First-principles data

crystal	space group	case	theory	remark	result
cyclo[CH2CH2CH2CH2CH2CH]* to cyclo[CH2CH2CH2CH2CHCH]* + H* over Ru/Si-terminated CsCl-type RuSi(110)	-	-	rev-vdW-DF2	this method missed its lab check	activation barrier from the adsorbed reactant 0.87 eV
NH2/NH-terminated a-Si3N4 (4.3 NH2 nm⁻², 4.3 NH nm⁻²)	-	Ga atom (bonded to 3 C, and to N of the surface) of intact adsorbed GaEt3, adsorbate coverage of 0.86 per nm²	HSE06 ΔSCF on r2SCAN+rVV10 geometries	its lab check passed, but had no case like this; one small patch, and a learned potential made the glass; the surface is metastable, as it has a lower form; its calibration, in a metal, may not carry over	core-level Ga 2p3/2 binding energy (from the vacuum level of the adsorbate-free surface, calibrated to one measured line) 1120.04 eV
N on O's site in amorphous Ga-Zn oxide (Ga:Zn = 5:1)	-	at an O site originally bonded to Ga at 1.83 Å, Ga at 1.86 Å, Ga at 1.93 Å, Fermi level at the conduction band minimum, against ½N2 and ½O2	DD-PBE0	a learned potential made the glass; not checked against measurements, and a related check on crystals missed; one site in one model; includes a lasting rearrangement of the glass	formation energy (charge -1) 2.50 eV
the gas-phase dissociative electron attachment e⁻ + GeH(NH2) → Ge(NH2) + H⁻	-	-	B2GP-PLYP-D3(BJ)//ωB97X-D3(BJ)	not checked against measurements	thermochemical threshold energy at 0 K 2.34 eV
non-crystalline InGaZnO4	-	O atom (bonded to 3 In; to 3 In and 1 Zn without the defect; 3.89 Å from the defect) at interstitial H (charge -1; as a hydroxyl; nearest metals Zn at 2.4 Å, Zn at 2.5 Å, Ga at 2.5 Å, Ga at 2.5 Å and In at 2.8 Å)	LAK on r2SCAN geometries	such values missed their lab check; a learned potential made the glass; metals trap two of the electrons, and in HSE06 such forms are almost never as stable as charge +1	quadrupole coupling C_Q of ¹⁷O 3.75 MHz
isolated neutral S–I atom pair	-	lowest-energy state found, zero impact parameter, as a function of c.m. collision energy	scalar-relativistic PBE0	not checked against measurements	distance of closest approach (at 1000 eV) 0.583 Å; distance of closest approach (at 3000 eV) 0.3911 Å
N at the coincidence interface of Rh(111) with Ta-terminated WC-type TaN(0001)	-	one solute atom per 1.00 nm², matched at 16:13 surface cells, rotated by 13.9°, TaN strained by 1.5% and 1.5%	PBEsol	not checked against measurements; an idealized interface, with no sites tried inside the TaN	segregation energy from an interstitial site in bulk Rh (negative if bound) (most stable site) -2.10 eV
gaseous ClNO⁺	-	doublet, in loosely held pieces, cation of: nitrosyl chloride	ωB97X-D3(BJ)	-	harmonic wavenumber (mode 1 of 3 in ascending order) 156 cm-1; harmonic wavenumber (mode 2 of 3 in ascending order) 291 cm-1; harmonic wavenumber (mode 3 of 3 in ascending order) 2412 cm-1
gaseous Nb(SH)4	-	name: tetrakis(sulfanyl)niobium	ωB97M-V without VV10//ωB97X-D3(BJ)	not checked against measurements	mean static electronic polarizability 20.2 Å³
amorphous indium zinc oxide with an atomic In:Zn ratio of 1:1	-	In atom (bonded to 5 O at 2.08 to 2.27 Å), non-defective cell, melt-quench realization 3	r2SCAN	such values missed their lab check, which had only other elements; a learned potential made the glass	quadrupole coupling C_Q of ¹¹⁵In -130 MHz; field-gradient asymmetry η 0.36
H2O2-induced Si–Ge bond oxidation in aqueous medium for a cluster mimicking SiGe beneath a native oxide film (Si(OSiH3)3-GeH3)	-	microsolvated by 3 additional H2O, etchant at 1 M, multistep oxidative route, not the lowest identified	r2SCAN-D4/SMD//B3LYP-D4	this method missed its lab check; a structure keeps a stray imaginary mode; ωB97M-V's barriers for Ge and SiGe are far above those from measured etch rates	Gibbs energy barrier at 25 °C (largest rise from the reactants or any minimum reached first) 60.8 kJ/mol
ThCr2Si2-type SrPd2Sb2	-	after r2SCAN structural relaxation	PBEsol + Boltzmann transport with a constant relaxation time	the same calculation in r2SCAN missed its lab check on Hall coefficients for a constant mean free path	ordinary weak-field Hall coefficient at 295 K (negative if electron-like) (field along a) 2.10 ×10⁻¹⁰ m³/C; ordinary weak-field Hall coefficient at 295 K (negative if electron-like) (field along c) -0.799 ×10⁻¹⁰ m³/C; ordinary weak-field Hall coefficient at 295 K (negative if electron-like) (averaged over directions) 1.13 ×10⁻¹⁰ m³/C
elementary step cyclo-C5* → CCCCC* on the Mo(110) surface	-	ring-C5: a ring of bare carbon atoms	RPBE//rev-vdW-DF2	not checked against measurements	reaction energy (each species adsorbed separately) -1.28 eV
(001)-oriented ferroelectric BaTiO3 film (P4mm) sandwiched between short-circuited ruthenium-terminated RuAl(001) electrodes	-	16 cation planes thick, ending in TiO2 below and BaO above, CsCl-type RuAl strained to fit the film, abrupt single-domain model, at the top electrode	spin-polarized r2SCAN+rVV10 on geometries relaxed without spin	the same calculation in r2SCAN+rVV10 missed its lab check; the electrode is strained by up to 5.9%; carriers spilled into the film in r2SCAN+rVV10, so barriers and fields reflect a pinned band edge, not the interface; includes any change in the interface's bonding	change in the electron barrier on polarization switching (pointing away from the electrode minus toward it) 0.03 eV
reaction SnBr2I(g) + e⁻ → SnBr2⁻(g) + I(g)	-	-	PBE0-D3(BJ)//ωB97X-D3(BJ)	not checked against measurements	thermochemical threshold energy at 0 K -0.73 eV
3C-SiC (F-43m) with Sb on 3.12% of the C sites (1.5×10²¹ cm⁻³)	-	periodic array of neutral dopants, at the undoped r2SCAN lattice, no spin-orbit coupling	HSE06 on r2SCAN geometries	not checked against measurements	band velocity relative to the undoped band's (corrected for the array's band folding, at the Fermi surface) 1.04; spectral weight kept by the unfolded band (at the Fermi surface) 76 %; share of the band on Sb (at the Fermi surface) 5.9 %; share of the band on the replaced atom before doping (at the Fermi surface) 0.9 %
amorphous indium gallium zinc oxide with an atomic ratio of In:Ga:Zn = 2:1:1	-	O atom (bonded to 4 In at 2.13 to 2.40 Å), non-defective cell, melt-quench realization 7	r2SCAN with semicore states	such values missed their lab check; a learned potential made the glass	quadrupole coupling C_Q of ¹⁷O 1.15 MHz
monoclinic HfO2(001) after amination, with 3.8 bridging NH2 and 3.8 bridging OH per nm²	-	etch step *Hf + *OH + HCl(g) + H2O(g) → *Hf-Cl + H2O(g) + H2O(g) (HCl turning OH into H2O, with H2O as the proton's relay), 1.06 nm² surface cell	r2SCAN+rVV10	the surface is metastable, as it has a lower form	zero-point correction to the activation barrier (from the adsorbed state) -0.03 eV; zero-point correction to the transition-state energy (relative to the separated reactants) 0.12 eV; zero-point correction to the co-adsorption energy of both molecules before reaction 0.14 eV
Σ7 (0001) twist grain boundary in hcp Zr	-	-	r2SCAN	not checked against measurements	work of cleaving the perfect crystal on the boundary's planes 3.42 J/m²
pseudomorphic copper on iron (110)	-	-	r2SCAN+rVV10	this method missed its lab check on wetting	energy per atom to add monolayer 1 from the unstrained bulk metal (negative if it wets) -0.14 eV; energy per atom to add monolayer 2 from the unstrained bulk metal -0.03 eV; energy per atom to add monolayer 3 from the unstrained bulk metal 0.07 eV; change in surface energy from the first monolayer, against the bulk metal -0.40 J/m²; binding energy per atom of the first monolayer against free atoms (positive if bound) 4.28 eV; energy per atom to bury the first monolayer under the substrate's top layer 0.44 eV
hole-induced peroxide defect (self-trapped holes, net charge +2) in amorphous In-Ga-Zn oxide of atomic ratio In:Ga:Zn = 1:2:1	-	residing within a few Å of an O atom with states at the top of the valence band, original first shell: Ga at 1.78 Å, Zn at 1.96 Å, In at 2.02 Å	DD-PBE0	a learned potential made the glass; not checked against measurements, and a related check on crystals missed; one site in one model; includes a lasting rearrangement of the glass	transition level below conduction band (+2/0) 2.20 eV; transition level above valence band (+2/0) 1.61 eV
AuAl	P21/m	chemical (antisite) disorder, long-range order parameter S = 0.76, with 1 fully ordered and 0 fully disordered, static lattice, directionally averaged	LDA + Kubo-Greenwood on PBEsol geometries	not checked against measurements; the perfect host distorts too; a cell changed shape, which a film might not allow	residual resistivity 53.9 μΩ cm
initially bare amorphous Al2O3, after replacing 5.4 O per nm² by 2 Cl each	-	1.11 nm² cell	r2SCAN+rVV10	a rebuilt layer, which a real surface needn't reach; one patch of a glass that a learned potential made	shift of the vacuum level from the unmodified surface (against the potential deep in the slab) 1.25 eV
YZnGa	P63/mmc	after r2SCAN structural relaxation	LAK + Boltzmann transport with a constant relaxation time	the same calculation in r2SCAN missed its lab check on Hall coefficients for a constant mean free path; a component's sign depends on the scattering that is assumed	ordinary weak-field Hall coefficient at 295 K (negative if electron-like) (field along a) 2.23 ×10⁻¹⁰ m³/C; ordinary weak-field Hall coefficient at 295 K (negative if electron-like) (field along c) 3.88 ×10⁻¹⁰ m³/C; ordinary weak-field Hall coefficient at 295 K (negative if electron-like) (averaged over directions) 2.78 ×10⁻¹⁰ m³/C
ligand substitution in aqueous medium ([Ge(C2O4)(OH)2(H2O)2] + C2H2O4 ⇄ [Ge(C2O4)2(H2O)2] + 2 H2O)	-	ligand, in any protonation state: oxalate	r2SCAN-D4/SMD//B3LYP-D4 with no outer waters	not checked against measurements, and ωB97M-V/SMD's mean absolute error on binding constants is 8.1 log units	log10 of the equilibrium constant at 25 °C 2.9
clean Si(001)-2×1	-	reaction GeH4(g) → GeH3* + H* (dissociative adsorption; GeH3 goes to the P atom and H to the Si atom) at the two atoms of one dimer (bare Si and bare P), 2.36 nm² cell	transition-state theory on RPBE//r2SCAN+rVV10	r2SCAN+rVV10 missed its lab check on barriers	log10 of the rate of crossing the barrier in s⁻¹ (from the gas at 1 Torr, per free site, 400 °C) -1.5; log10 of the rate of crossing the barrier in s⁻¹ (from the gas at 1 Torr, per free site, 600 °C) -0.4; log10 of the rate of crossing the barrier in s⁻¹ (from the gas at 1 Torr, per free site, 800 °C) 0.3; log10 of the rate of crossing the barrier in s⁻¹ (from the gas at 1 Torr, per free site, 1000 °C) 0.8
HfMoGe	Pnma	r2SCAN structure, axes b < a < c	r2SCAN + Boltzmann transport with a constant mean free path	not checked against measurements	transverse orbital magnetoresistance Δρ/ρ (averaged over three axes, with field times mean free path at 100 T nm) 2.7 %; transverse orbital magnetoresistance Δρ/ρ (averaged over three axes, with field times mean free path at 1000 T nm) 73 %; longitudinal orbital magnetoresistance Δρ/ρ (averaged over three axes, with field times mean free path at 100 T nm) 1.1 %; longitudinal orbital magnetoresistance Δρ/ρ (averaged over three axes, with field times mean free path at 1000 T nm) 22 %
an adatom of Sb on free-standing monolayer antimonene (buckled honeycomb)	-	-	r2SCAN+rVV10	-	most stable charge with Fermi level in mid gap 0.00 e
gas-phase abstraction reaction of SiF4 with CH3 to give SiF3 and CH3F	-	-	ωB97X-D3(BJ)	-	activation entropy at 298 K and 1 bar (from separated reactants, doublet path) -109.6 J/(mol K); zero-point contribution to the activation enthalpy (from separated reactants, doublet path) 10.9 kJ/mol
pristine W(110)	-	C atom (in C8H23N4Zr; bonded to H and N, and to 3 W of the surface) of reacted Zr(NMe2)4 (split into C8H23N4Zr (on W) and H (on W)), adsorbate coverage of 0.88 per nm²	r2SCAN ΔSCF on r2SCAN+rVV10 geometries	not checked against measurements; other products may be lower	core-level C 1s binding-energy shift (relative to C bonded to 3 H and N in gaseous Zr(NMe2)4, after adding the adsorbate-free surface's work function) -1.62 eV; initial-state part of the C 1s shift (relative to C bonded to 3 H and N in gaseous Zr(NMe2)4, after adding the adsorbate-free surface's work function) 2.12 eV; final-state (screening) part of the C 1s shift (relative to C bonded to 3 H and N in gaseous Zr(NMe2)4, after adding the adsorbate-free surface's work function) -3.74 eV
4H-SiC	-	H–vacancy complex (H_i–V_Si), 4H polytype, charge -1, spin 1, on the hexagonal site of Si, about C3v symmetry, nucleus: C with 4 Si at 1.88 to 1.90 Å, 2.97 Å from the atom with the most spin, mean of 3 alike	PBEsol on HSE06 geometries	-	isotropic ¹³C hyperfine coupling a 4.33 MHz; axial ¹³C hyperfine coupling b (A∥ = a + 2b) 1.43 MHz; net spin on the atom (in its Voronoi cell) 0.026 electrons
an O vacancy in amorphous In-Ga-Zn oxide (In:Ga:Zn = 4:1:1)	-	174-atom sample no. 1	DD-PBE0 + transition-state theory with r2SCAN prefactors	a learned potential made the glass; not checked against measurements; the highest saddle's energy is only estimated	log10 of the defect's diffusivity in cm²/s (charge +2, at 100 °C) -20.5; log10 of the defect's diffusivity in cm²/s (charge +2, at 200 °C) -16.5; log10 of the defect's diffusivity in cm²/s (charge +2, at 300 °C) -13.8; log10 of the defect's diffusivity in cm²/s (charge +2, at 400 °C) -11.8